Computed values

At the GFN1-xTB (tight binding) level, graphite (C) (space group P63/mmc) (uniaxial strain ∥ [1-100]: -1%) (remark: without LO-TO splitting) shows a highest Γ-point phonon frequency of 1544 cm^-1. Experimentally, unstrained C (graphite, P63/mmc) has a highest zone-centre phonon of 1588 cm⁻¹ (E1u infrared-active mode, infrared spectroscopy). At the HSE06 level, Fr2AsOCl4F (space group I4mm) (uniaxial ε_[001] = -2.4%, ε_⊥ = 0) (remark: without LO-TO splitting) shows a highest Γ-point phonon frequency of 871 cm^-1. At the r2SCAN level, Cd3S2Se (space group P63mc) (remark: without LO-TO splitting) shows a highest Γ-point phonon frequency of 291 cm^-1. According to r2SCAN, GaScCu2S4 (space group I-4) (remark: without LO-TO splitting) has a highest Γ-point phonon frequency of 373 cm^-1. At the PBEsol level, Cs2NaIrCl6 (space group P-3m1) (remark: without LO-TO splitting) shows a highest Γ-point phonon frequency of 315 cm^-1. According to SevenNet-0+D3(BJ) (machine-learned potential), CaSrI4 (space group P2/m) (biaxial ε_∥ = +1%, (100) plane) (remark: without LO-TO splitting) has a highest Γ-point phonon frequency of 170 cm^-1. At the SevenNet-l3i5 (machine-learned potential) level, SnAg2MgSe4 (space group P-42m) (in the MgAg2SnS4 lattice) (remark: without LO-TO splitting) shows a highest Γ-point phonon frequency of 341 cm^-1. At the LDA+SOC level, BiFrN2 (space group Fd-3m) (remark: without LO-TO splitting) shows a highest Γ-point phonon frequency of 797 cm^-1. According to rVV10, Zr4Se3S5 (space group Cm) (in the Nb4Se3S5 lattice) (remark: without LO-TO splitting) has a highest Γ-point phonon frequency of 351 cm^-1. At the r2SCAN level, NiPt2Fe (space group P4/mmm) (remark: without LO-TO splitting) shows a highest Γ-point phonon frequency of 230 cm^-1. At the PBEsol level, MgHg2Zn3S6 (space group P3m1) (remark: without LO-TO splitting) shows a highest Γ-point phonon frequency of 381 cm^-1. According to PET-OMat-S (machine-learned potential), MoTaTi6Ge4 (space group C2/m) (remark: without LO-TO splitting) has a highest Γ-point phonon frequency of 307 cm^-1. At the PET-OMAD-S (machine-learned potential) level, PbSe2 (space group I4/mcm) (uniaxial strain ∥ [100]: -0.75%) (remark: without LO-TO splitting) shows a highest Γ-point phonon frequency of 251 cm^-1. At the PBEsol level, Zn4MgSeTe4 (space group Imm2) (remark: without LO-TO splitting) shows a highest Γ-point phonon frequency of 271 cm^-1. According to r2SCAN, CdCuAs (space group P63mc) (remark: without LO-TO splitting) has a highest Γ-point phonon frequency of 203 cm^-1. At the PBEsol level, BiCuBaTe3 (space group P21/m) (remark: without LO-TO splitting) shows a highest Γ-point phonon frequency of 162 cm^-1.